crystal; space group; functional; remark; direct optical absorption onset E_onset at 1 μm⁻¹ [eV]; calculated absorption edge offset above Eg [eV]; direct optical absorption onset E_onset at 10 μm⁻¹ [eV]; absorption coefficient at 589 nm from direct transitions [per μm]; limiting efficiency of a 0.5-micrometre-thick solar cell based on the direct absorption spectrum [%]
C12H19Cl3O3Si2; P-1; r2SCAN+rVV10 shifted to the HSE06 gap; -; 4.97; 0.04; 5.08; 0.00; 0.0
Pb9(ClO4)2F16; R-3; r2SCAN shifted to the HSE06 gap+SOC; -; 5.80; 0.06; 5.87; 0.00; 0.0
La3UO7; Cmcm; r2SCAN+U shifted to the HSE06 gap; -; 4.42; 0.75; 5.63; 0.00; 0.2
C6H4N2O4; P21/c; r2SCAN+rVV10 shifted to the HSE06 gap; -; 3.51; 0.02; 3.74; 0.00; 1.2
KYP4O12; C2/c; r2SCAN shifted to the HSE06 gap; -; 8.09; 0.61; 8.88; 0.00; 0.0
Rb2LiPbBr5; Cmc21; r2SCAN+rVV10 shifted to the HSE06 gap; -; 4.07; 0.25; 4.89; 0.00; 0.0
yavapaiite-type SrGe(PO4)2; C2/m; r2SCAN shifted to the HSE06 gap; -; 7.09; 0.63; 7.65; 0.00; 0.0
LaNpF6; Imm2; r2SCAN shifted to the HSE06 gap; -; 4.22; 0.10; 6.26; 0.00; 0.0
Na3Sc2InS6; C2/m; r2SCAN shifted to the HSE06 gap; -; 3.23; 0.47; 3.35; 0.00; 2.3
Na2Cu(SO4)2·6H2O; P21/c; r2SCAN shifted to the HSE06 gap; -; 5.95; 1.23; 7.60; 0.00; 0.0
Fr2RaP2O6; R-3m; r2SCAN shifted to the HSE06 gap; -; 5.97; 0.60; 6.78; 0.00; 0.0
C17H16Cl2N2; P-1; r2SCAN+rVV10 shifted to the HSE06 gap; -; 4.06; 0.07; 4.06; 0.00; 0.0
Sr2InNbO6; P21/c; r2SCAN shifted to the HSE06 gap; -; 5.48; 0.20; 5.55; 0.00; 0.0
C5H4NBr3; C2/m; r2SCAN+rVV10 shifted to the HSE06 gap; -; 3.33; 0.13; 3.77; 0.00; 2.0
Li4FeAlO6; C2; r2SCAN+U shifted to the HSE06 gap; -; 2.93; 0.09; 3.07; 0.00; 5.5
SrCa2V2O8; R-3; r2SCAN shifted to the HSE06 gap; -; 5.39; 0.07; 5.45; 0.00; 0.0
C6H5O2N; P-1; r2SCAN+rVV10 shifted to the HSE06 gap; -; 4.35; 0.02; 4.59; 0.00; 0.0
CaGa2SiO6; C2/c; r2SCAN shifted to the HSE06 gap; -; 5.24; 0.28; 6.34; 0.00; 0.0
ZnNiVO4; C2221; r2SCAN+U shifted to the HSE06 gap; -; 2.96; 0.02; 3.80; 0.00; 4.2
YOAt; P4/nmm; r2SCAN+rVV10 shifted to the HSE06 gap; -; 4.07; 0.46; 4.42; 0.00; 0.0
C16H20Mo6N6NiO22; P-1; r2SCAN+rVV10 shifted to the HSE06 gap; -; 3.57; 0.19; 4.07; 0.00; 1.1
K2LiCdCl5; Cmc21; r2SCAN+rVV10 shifted to the HSE06 gap; -; 5.38; 0.21; 6.05; 0.00; 0.0
Hf2N2Se; Immm; r2SCAN shifted to the HSE06 gap; -; 2.98; 0.04; 4.00; 0.00; 4.7
Cs2Cu3SnF12; P21/c; r2SCAN shifted to the HSE06 gap; -; 5.07; 0.17; 5.80; 0.00; 0.0
K3PrNd2S6; C2/m; r2SCAN+rVV10 shifted to the HSE06 gap; 4f levels left out; 3.59; 0.46; 3.69; 0.00; 0.8
Li2Ba6Pb3(P4O13)2(P2O7)2; P-1; r2SCAN shifted to the HSE06 gap; -; 5.88; 0.39; 6.33; 0.00; 0.0
Rb3Sr2CaCl9; P-3m1; r2SCAN+rVV10 shifted to the HSE06 gap; -; 6.37; 0.26; 7.39; 0.00; 0.0
rorisite (CaClF); P4/nmm; r2SCAN shifted to the HSE06 gap; -; 7.69; 0.40; 8.40; 0.00; 0.0
monoclinic BaCO3; -; r2SCAN shifted to the HSE06 gap; -; 7.22; 0.95; 7.87; 0.00; 0.0
HfAs2O7; P21/c; r2SCAN shifted to the HSE06 gap; -; 6.65; 0.40; 7.00; 0.00; 0.0
C6H8ClNO; P21/c; r2SCAN+rVV10 shifted to the HSE06 gap; -; 4.35; 0.00; 4.66; 0.00; 0.0
Cs2PtU3O12; R-3m; r2SCAN shifted to the HSE06 gap; -; 3.41; 0.44; 3.63; 0.00; 1.9